DFT results

Formula, Space group, Case, Theory, Remark, γ_surf [J m-2]
(010)-oriented AgScSeSrTe2 surface, #63, film thickness 14.1 Å, PET-OMAD-S+D3(BJ) (machine-learned potential), -, 1.03
MoSn2O6, P42/mnm, "(001) surface, 19.4 Å film", HSE06, doubtful: it includes the strain energy of another functional's geometry, 0.77
(100)-oriented Ge3NbSiTi surface, #5, film thickness 4.3 Å, rev-vdW-DF2, doubtful: it includes the strain energy of another functional's geometry, 1.32
CuCo2As2O8, P-1, "(001) surface, 12.4 Å film", CHGNet 0.3.0 (machine-learned potential), -, 0.20